DFT results

[HSE06] monoclinic hafnia (P21/c), Sr incorporated on the Hf sublattice (SrHf), charge -1, spin 1/2, about C1 symmetry, nucleus: O with 2 Hf at 2.02 to 2.09 Å, 1 O at 2.09 Å and 1 Sr at 2.38 Å, with the most spin (remark: this charge is never the stable one): principal ¹⁷O hyperfine value (smallest in size) = 36.9 MHz, principal ¹⁷O hyperfine value (middle in size) = 38.7 MHz, principal ¹⁷O hyperfine value (largest in size) = -236 MHz, core-polarization part of the isotropic ¹⁷O hyperfine coupling = 78.5 MHz